DFT results

According to r²SCAN with semicore states, a Zn atom (bonded to 4 O at 1.95 to 2.05 Å) (the higher in coupling of 2 such) in amorphous mixed oxide of indium, gallium and zinc in the atomic proportions 1:1:2 (defect-free, melt-quenched sample 1) (remark: such values missed their lab check; a learned potential made the glass) has a QCC C_Q for Zn-67 of 16.2 MHz.
According to r²SCAN with semicore states, a Zn atom (bonded to 4 O at 1.89 to 2.03 Å) in amorphous InGaZnO4 of low density (4.75 g/cm³) (defect-free, quenched sample 2) (remark: such values missed their lab check; a learned potential made the glass; the sign means little, as η is near 1) has a QCC C_Q for Zn-67 of -19.7 MHz.
According to HSE06 on r²SCAN geometries, a Zn atom (bonded to 4 O; 3.79 Å from the defect) at an O vacancy (charge 0; the missing O was bonded to 1 Ga and 2 Zn; nearest metals Ga at 1.5 Å, Zn at 1.6 Å, Zn at 2.6 Å, Ga at 2.9 Å and Zn at 3.7 Å) in amorphous mixed oxide of indium, gallium and zinc in the atomic proportions 1:3:6 (remark: such values missed their lab check; a learned potential made the glass; includes a lasting rearrangement of the glass; the sign means little, as η is near 1) has a QCC C_Q for Zn-67 of -39.4 MHz.
At the r2SCAN level, a Zn atom (bonded to 4 O; 3.19 Å from the defect) at interstitial H (charge -1; as a hydroxyl; nearest metals Ga at 2.4 Å, Zn at 2.5 Å, Zn at 2.6 Å, Ga at 2.8 Å and Ga at 3.0 Å) in amorphous mixed oxide of indium, gallium and zinc in the atomic proportions 1:1:4 (remark: such values missed their lab check; a learned potential made the glass; it may ionize in a larger cell; metals trap two of the electrons, and in HSE06 such forms are almost never as stable as charge +1) shows a QCC C_Q for Zn-67 of -16.9 MHz and an asymmetry η_Q of the quadrupole coupling tensor of 0.11.
At the LAK on r²SCAN geometries level, a Zn atom (bonded to 4 O at 1.87 to 2.10 Å) in amorphous ternary oxide containing gallium and zinc in a mole ratio of 1 to 1 (defect-free, melt-quenched sample 2) (remark: such values missed their lab check; a learned potential made the glass) shows a QCC C_Q for Zn-67 of -31.1 MHz.
At the LAK on r²SCAN geometries level, a Zn atom (neighbours O at 1.90, 1.91 and 2.02 Å; H at 1.70 Å; nearest metal In at 2.97 Å; 1.7 Å from the defect) at an O vacancy holding one H (charge +1; as H on metal; the missing O was bonded to 3 In and 1 Zn; nearest metals Zn at 1.9 Å, In at 2.2 Å, In at 2.4 Å, In at 2.6 Å and In at 3.5 Å) in amorphous mixed oxide of indium, gallium and zinc in the atomic proportions 2:1:1 (remark: such values missed their lab check; a learned potential made the glass) shows a QCC C_Q for Zn-67 of 19.5 MHz and an asymmetry η_Q of the quadrupole coupling tensor of 0.24.
At the r2SCAN level, a Zn atom (bonded to 5 O; 3.68 Å from the defect) at an O vacancy (charge 0; the missing O was bonded to 4 Zn; nearest metals Zn at 1.5 Å, Zn at 1.8 Å, Zn at 2.0 Å, Zn at 2.4 Å and Zn at 3.2 Å) in amorphous ternary oxide containing indium and zinc in a mole ratio of 1 to 5 (remark: such values missed their lab check; a learned potential made the glass) shows a QCC C_Q for Zn-67 of -22.8 MHz and an asymmetry η_Q of the quadrupole coupling tensor of 0.70.
At the r2SCAN level, a Zn atom (bonded to 4 O at 1.98 to 2.22 Å) in amorphous Ga-Zn oxide (Ga:Zn = 1:2) (defect-free, quenched sample 1) (remark: such values missed their lab check; a learned potential made the glass) shows a QCC C_Q for Zn-67 of 31.2 MHz and an asymmetry η_Q of the quadrupole coupling tensor of 0.41.
At the LAK on r²SCAN geometries level, a Zn atom (bonded to 4 O; 3.64 Å from the defect) at an O vacancy (charge +2; the missing O was bonded to 2 In and 2 Zn; nearest metals In at 1.6 Å, Zn at 2.8 Å, In at 2.8 Å, Zn at 3.2 Å and Zn at 3.2 Å) in amorphous ternary oxide containing indium and zinc in a mole ratio of 1 to 3 (remark: such values missed their lab check; a learned potential made the glass; includes a lasting rearrangement of the glass) shows a QCC C_Q for Zn-67 of 22.0 MHz.
At the r2SCAN level, a Zn atom (bonded to 4 O; to 5 O without the defect; 3.70 Å from the defect) at an O vacancy holding one H (charge -1; as H on metal; the missing O was bonded to 3 In and 1 Zn; nearest metals In at 1.7 Å, In at 2.1 Å, In at 2.5 Å, In at 2.7 Å and Zn at 3.7 Å) in amorphous mixed oxide of indium, gallium and zinc in the atomic proportions 3:1:2 (remark: such values missed their lab check; a learned potential made the glass; it may ionize in a larger cell; metals trap two of the electrons, and in HSE06 such forms are almost never as stable as charge +1) shows a QCC C_Q for Zn-67 of -16.1 MHz and an asymmetry η_Q of the quadrupole coupling tensor of 0.86.